Simulation summary

amorphous In-Ga-Zn oxide (In:Ga:Zn = 1:3:6), Zn atom (neighbours O at 1.94, 1.96, 2.03 and 2.08 Å; nearest metal Zn at 2.90 Å; 4.67 Å from the defect) at an O vacancy holding one H (charge 0; as H on metal; the missing O was bonded to 3 In and 1 Zn; nearest metals Zn at 2.3 Å, In at 2.3 Å, In at 2.3 Å, In at 2.6 Å and In at 3.0 Å) by DFT-r2SCAN (remark: a learned potential made the glass; it may ionize in a larger cell; this form is never the stable one in HSE06) => spin-up minus spin-down s-electron count in the atomic PAW sphere 0.010 electrons, α minus β p-electron population in the atom's PAW sphere 0.004 electrons, nd↑ − nd↓ in the atom's PAW sphere 0.001 electrons
amorphous In-Ga-Zn-O (In:Ga:Zn = 3:1:1), O atom (neighbours Ga at 1.90 Å (which has 5 O), Ga at 1.90 Å (4 O), In at 2.09 Å (4 O); 4.33 Å from the defect) at an O vacancy holding one H (charge 0; as H on metal; the missing O was bonded to 1 In and 3 Zn; nearest metals Zn at 2.0 Å, Zn at 2.0 Å, In at 2.2 Å, Zn at 2.8 Å and In at 3.0 Å) by DFT-r2SCAN (remark: a learned potential made the glass; it may ionize in a larger cell; this form is never the stable one in HSE06) => spin-up minus spin-down s-electron count in the atomic PAW sphere 0.008 electrons, α minus β p-electron population in the atom's PAW sphere 0.037 electrons
amorphous In-Ga-Zn-O (In:Ga:Zn = 2:3:1), O atom (neighbours Ga at 1.87 Å (which has 4 O), In at 2.09 Å (4 O), In at 2.15 Å (5 O); 2.56 Å from the defect) at an O vacancy with one H 3.0 Å away (charge 0; as H on metal; the missing O was bonded to 2 In, 1 Ga and 1 Zn; the metals nearest to the vacant site are In at 1.9 Å, In at 2.0 Å, In at 2.6 Å, In at 2.9 Å and In at 3.4 Å) by HSE06 on r²SCAN geometries (remark: a learned potential made the glass; the structure isn't a minimum in HSE06; this form is never the stable one in HSE06) => spin-up minus spin-down s-electron count in the atomic PAW sphere 0.008 electrons, α minus β p-electron population in the atom's PAW sphere 0.070 electrons
amorphous In-Ga-Zn-O (In:Ga:Zn = 4:1:1), O atom (neighbours In at 2.11 Å (which has 5 O), In at 2.15 Å (5 O), In at 2.19 Å (6 O); 2.65 Å from the defect) at an O vacancy with one H 2.0 Å away (charge 0; as H on metal; the missing O was bonded to 3 In and 1 Zn; the metals nearest to the vacant site are In at 1.9 Å, Ga at 1.9 Å, In at 2.5 Å, In at 3.0 Å and Zn at 3.0 Å) by DFT-r2SCAN (remark: a learned potential made the glass; the structure isn't a minimum in HSE06; it may ionize in a larger cell; this form is never the stable one in HSE06) => spin-up minus spin-down s-electron count in the atomic PAW sphere 0.004 electrons, α minus β p-electron population in the atom's PAW sphere 0.071 electrons
amorphous In-Ga-O with In:Ga = 1:1, O atom (neighbours Ga at 2.01 Å (which has 5 O), Ga at 2.02 Å (5 O), In at 2.22 Å (6 O), In at 2.25 Å (4 O); 4.38 Å from the defect) at an O vacancy holding one H (charge 0; as H on metal; the missing O was bonded to 1 In and 2 Ga; nearest metals In at 2.1 Å, Ga at 2.1 Å, Ga at 2.2 Å, Ga at 3.1 Å and In at 3.4 Å) by LAK on r²SCAN geometries (remark: a learned potential made the glass; this form is never the stable one in HSE06) => spin-up minus spin-down s-electron count in the atomic PAW sphere 0.005 electrons, α minus β p-electron population in the atom's PAW sphere 0.055 electrons
amorphous Ga-Zn-O with Ga:Zn = 2:1, O atom (neighbours Ga at 1.89 Å (which has 4 O), Ga at 1.89 Å (3 O), Zn at 1.97 Å (4 O); 3.04 Å from the defect) at an O vacancy (charge +1; the missing O was bonded to 2 Ga and 1 Zn; nearest metals Ga at 1.8 Å, Zn at 1.9 Å, Ga at 2.2 Å, Ga at 2.7 Å and Zn at 3.3 Å) by LAK on r²SCAN geometries (remark: a learned potential made the glass; this form is never the stable one in HSE06) => spin-up minus spin-down s-electron count in the atomic PAW sphere 0.005 electrons, α minus β p-electron population in the atom's PAW sphere 0.053 electrons
glassy InGaZnO4, Zn atom (neighbours O at 1.86, 1.97 and 2.12 Å; H at 1.78 Å; nearest metal In at 3.02 Å; 1.78 Å from the defect) at an O vacancy holding one H (charge 0; as H on metal; the missing O was bonded to 1 In, 1 Ga and 2 Zn; nearest metals Ga at 2.0 Å, Zn at 2.2 Å, In at 2.3 Å, Zn at 2.4 Å and In at 3.5 Å) by HSE06 on r²SCAN geometries (remark: a learned potential made the glass; it may ionize in a larger cell; this form is never the stable one in HSE06) => spin-up minus spin-down s-electron count in the atomic PAW sphere 0.003 electrons, α minus β p-electron population in the atom's PAW sphere 0.006 electrons, nd↑ − nd↓ in the atom's PAW sphere 0.002 electrons
amorphous Ga-Zn-O with Ga:Zn = 1:2, Ga atom (neighbours O at 1.82, 1.82 and 1.88 Å; H at 1.58 Å; nearest metal Zn at 3.07 Å; 1.58 Å from the defect) at an O vacancy holding one H (charge 0; as H on metal; the missing O was bonded to 2 Ga and 1 Zn; nearest metals Ga at 1.7 Å, Ga at 2.0 Å, Zn at 2.1 Å, Zn at 2.5 Å and Zn at 3.4 Å) by HSE06 on r²SCAN geometries (remark: a learned potential made the glass; this form is never the stable one in HSE06) => spin-up minus spin-down s-electron count in the atomic PAW sphere 0.015 electrons, α minus β p-electron population in the atom's PAW sphere 0.022 electrons, nd↑ − nd↓ in the atom's PAW sphere 0.004 electrons
glassy Ga2O3, Ga atom (neighbours O at 1.86, 1.99, 2.02 and 2.03 Å; nearest metal Ga at 2.92 Å; 1.67 Å from the defect) with the most spin in its sphere at an O vacancy holding one H (charge 0; as H on metal; the missing O was bonded to 3 Ga; nearest metals Ga at 1.5 Å, Ga at 1.7 Å, Ga at 2.7 Å, Ga at 2.8 Å and Ga at 3.4 Å) by HSE06 on r²SCAN geometries (remark: a learned potential made the glass; this form is never the stable one in HSE06) => spin-up minus spin-down s-electron count in the atomic PAW sphere 0.129 electrons, α minus β p-electron population in the atom's PAW sphere 0.106 electrons, nd↑ − nd↓ in the atom's PAW sphere 0.011 electrons
amorphous In-Ga-Zn-O (In:Ga:Zn = 1:2:1), In atom (neighbours O at 2.04, 2.12, 2.15, 2.16, 2.21 and 2.61 Å; nearest metal Ga at 3.03 Å; 4.93 Å from the defect) at an O vacancy holding one H (charge 0; as H on metal; the missing O was bonded to 2 Ga and 1 Zn; nearest metals Zn at 1.7 Å, Ga at 1.9 Å, Ga at 1.9 Å, Ga at 3.1 Å and Zn at 3.3 Å) by LAK on r²SCAN geometries (remark: a learned potential made the glass; it may ionize in a larger cell; this form is never the stable one in HSE06) => spin-up minus spin-down s-electron count in the atomic PAW sphere 0.007 electrons, α minus β p-electron population in the atom's PAW sphere 0.003 electrons, nd↑ − nd↓ in the atom's PAW sphere 0.001 electrons
amorphous Ga-Zn-O with Ga:Zn = 5:1, Ga atom (neighbours O at 1.79, 1.79 and 1.83 Å; nearest metal Ga at 2.73 Å; 1.98 Å from the defect) at an O vacancy with one H 2.2 Å away (charge 0; as H on metal; the missing O was bonded to 2 Ga and 1 Zn; the metals nearest to the vacant site are Ga at 1.8 Å, Ga at 2.0 Å, Zn at 2.4 Å, Ga at 3.1 Å and Ga at 3.1 Å) by DFT-r2SCAN (remark: a learned potential made the glass; this form is never the stable one in HSE06) => spin-up minus spin-down s-electron count in the atomic PAW sphere 0.029 electrons, α minus β p-electron population in the atom's PAW sphere 0.076 electrons, nd↑ − nd↓ in the atom's PAW sphere 0.020 electrons
amorphous In-Zn-O with In:Zn = 5:1, H atom (neighbours In at 1.86 Å (which has 4 O), In at 2.17 Å (4 O), In at 2.43 Å (4 O); nearest O at 2.88 and 3.04 Å) at an O vacancy holding one H (charge 0; as H on metal; the missing O was bonded to 3 In; nearest metals In at 2.1 Å, In at 2.1 Å, In at 2.2 Å, In at 3.1 Å and Zn at 3.5 Å) by HSE06 on r²SCAN geometries (remark: a learned potential made the glass; the structure isn't a minimum in HSE06; it may ionize in a larger cell; this form is never the stable one in HSE06) => spin-up minus spin-down s-electron count in the atomic PAW sphere 0.009 electrons